Computed values

NiPdPt2Sn2 [Pm] by PET-OMat-S (machine-learned potential) (remark: doubtful: a label or description may not fit the structure that was computed) → ΔE_mix vs. P21/m PdPtSn and P21/m NiPtSn 21.83 meV per atom